Q: What does r²SCAN+U give for triclinic B2 Co2 O5 in P-1, triclinic (at T = 600 K)?
A: The cubic-to-harmonic force ratio in percent at classical thermal displacements is 19, the percentage of the inverse lifetime of heat-carrying phonons due to four-phonon collisions is 17 and the coherence contribution to lattice thermal conductivity in percent is 22.

Task: estimate the r²SCAN result for tetragonal Ga5 Mn2 in P4/mbm, tetragonal (at T = 600 K).
Answer: median group speed of heat-carrying modes in the direction of best heat conduction 1.6 km/s and τ_median of heat carriers along the axis of largest κ 1.7 ps